Calculated properties

We ran r²SCAN with semicore states on an In atom (bonded to 5 O at 2.05 to 2.23 Å) in indium gallium oxide (amorphous, 2 In per 1 Ga) (non-defective cell, melt-quench realization 3) (remark: such values missed their lab check, which had only other elements; a learned potential made the glass) and found that its C_Q (e²qQ/h) of ¹¹⁵In is 116 MHz.
We ran HSE06 on r²SCAN geometries on an In atom (bonded to 5 O; to 6 O without the defect; 2.38 Å from the defect) at an O vacancy (charge +2; the missing O was bonded to 3 In; nearest metals In at 2.3 Å, In at 2.4 Å, In at 2.4 Å, In at 3.2 Å and In at 3.5 Å) in indium zinc oxide (amorphous, 5 In per 1 Zn) (remark: such values missed their lab check, which had only other elements; a learned potential made the glass) and found that its C_Q (e²qQ/h) of ¹¹⁵In is 234 MHz.
When an In atom (with a share of the trapped electrons; neighbours O at 2.11, 2.16, 2.16 and 2.20 Å; nearest metal Zn at 2.58 Å; 2.67 Å from the defect) at interstitial H (charge -1; as a hydroxyl; nearest metals Ga at 2.5 Å, In at 2.6 Å, In at 2.7 Å, Zn at 2.8 Å and In at 2.8 Å) in amorphous In-Ga-Zn-O (In:Ga:Zn = 3:1:1) is calculated with LAK on r²SCAN geometries (remark: such values missed their lab check, which had only other elements; a learned potential made the glass; it may ionize in a larger cell; metals trap two of the electrons, and in HSE06 such forms are almost never as stable as charge +1; the sign means little, as η is near 1), the C_Q (e²qQ/h) of ¹¹⁵In is -171 MHz and the quadrupole asymmetry parameter η is 0.98.
We ran LAK on r²SCAN geometries on an In atom (bonded to 6 O; 2.43 Å from the defect) at an O vacancy holding two H (charge +2; as one H on metal and a hydroxyl; the missing O was bonded to 3 Ga; nearest metals Ga at 1.9 Å, Ga at 2.2 Å, Ga at 2.3 Å, In at 3.5 Å and Ga at 3.7 Å) in indium gallium oxide (amorphous, 1 In per 5 Ga) (remark: such values missed their lab check, which had only other elements; a learned potential made the glass) and found that its C_Q (e²qQ/h) of ¹¹⁵In is 206 MHz.